With PET-OMat-S (machine-learned potential), we obtain for V<sub>2</sub>Ti<sub>2</sub>CN [Pm, monoclinic] an average volume per atom of 11.7 Å³ per atom. With r2SCAN, we obtain for ordered Mg<sub>0.4</sub>Cd<sub>0.2</sub>Zn<sub>0.4</sub>Se [R3m, rhombohedral] (under biaxial strain of +0.5% in the (0001) plane) a strain energy of 0.402 meV per atom and a mean biaxial stress (tension positive) of 0.504 GPa. With PBEsol, we obtain for ordered Hg<sub>0.4</sub>Zn<sub>0.6</sub>S<sub>0.4</sub>Te<sub>0.6</sub> [Imm2, orthorhombic] a formation enthalpy of -0.36 eV/atom. Calculations on BiSc<sub>3</sub>S<sub>2</sub>Te<sub>4</sub> [R3m, rhombohedral] with HSE06+D3(BJ) yield an average volume per atom of 26.5 Å³ per atom. With r2SCAN+D3(BJ), we obtain for SnPtS<sub>2</sub>Se<sub>2</sub> [C2/m, monoclinic] (-0.8% uniaxial strain parallel to [001]) a strain energy of 0.628 meV per atom and a uniaxial tensile stress (negative in compression) of -1.044 GPa. Calculations on RhAsO<sub>4</sub> [Cmmm, orthorhombic] with MS-PBEl yield an average volume per atom of 10.2 Å³ per atom. Calculations on ordered W<sub>0.75</sub>Mo<sub>0.25</sub>STe [P3m1, trigonal] (-3% biaxial strain in (0001), no Poisson relaxation) with PET-OMAD-S+D3(BJ) (machine-learned potential) (remark: without LO-TO splitting) yield a highest-frequency Γ mode without LO–TO splitting of 435 cm^-1. With PBEsol, we obtain for Ti<sub>3</sub>MoCu<sub>2</sub> [P-3m1, trigonal] a bulk resistivity × MFP, basal plane of 10.09 10⁻¹⁶ Ω m², a bulk resistivity × MFP, c direction of 9.856 10⁻¹⁶ Ω m², a Hill-averaged Poisson ratio of 0.384, an isotropic aggregate V<sub>P</sub> of 5.475 km s⁻¹, a transverse sound velocity v<sub>t</sub> of the polycrystalline aggregate of 2.378 km s⁻¹ and an elastic-constant Debye temperature T<sub>D</sub> of 328.9 K. Calculations on Ti<sub>2</sub>SnN [P6<sub>3</sub>/mmc, hexagonal] with r2SCAN+SOC yield an average volume per atom of 14.5 Å³ per atom. Calculations on FeNi<sub>2</sub>Te<sub>4</sub> [C2/m, monoclinic] (at p = 10 GPa) with r2SCAN yield a min. optical phonon freq. at Γ (imag. as negative) of 61.85 cm^-1. With PET-OMAD-S (machine-learned potential), we obtain for HfSn3O8 [C2/m] (remark: without LO-TO splitting) a highest-frequency Γ mode without LO–TO splitting of 739 cm^-1. With HSE06, we obtain for MoCoRh<sub>5</sub>Ga [Pmmm, orthorhombic] a density of states N(E) averaged over approximately E<sub>F</sub> ± 0.2 eV of 0.376 states/eV per atom. With LDA, we obtain for ordered In<sub>0.5</sub>Ga<sub>0.5</sub>At<sub>3</sub> [C2, monoclinic] a hole effective mass (harmonic mean over directions) of 0.859 m0 and an InAt<sub>3</sub>–GaAt<sub>3</sub> mixing energy (C2/m endmembers as reference) of 3.915 meV per atom. With PBEsol, we obtain for ordered Cs<sub>2</sub>PtSTe<sub>0.5</sub>Se<sub>0.5</sub> [Cm, monoclinic] a formation enthalpy of -0.89 eV/atom. Calculations on ZnAl<sub>2</sub>GeN<sub>4</sub> [Pm, monoclinic] with r2SCAN yield an average volume per atom of 10.9 Å³ per atom. Calculations on Zr3PdAl3Si2 [P-62m] with HSE06 yield an average volume per atom of 16.9 Å³ per atom.